First-principles data

According to HSE06, ordered Cd₀.₅Hg₀.₅S₀.₇₅Te₀.₂₅ in Pc (remark: doubtful: it includes the strain energy of another functional's geometry) has a mixing enthalpy with respect to Pmn21 Hg₄S₃Te and Pmn21 Cd₄S₃Te of 1.375 meV/atom.